Calculated properties

Crystal	Space group	System	Method	Surface energy σ [J/m^2]
Pd2Ni(001) surface	I4/mmm	10.9-Å-thick slab	MEAM (force field)	1.65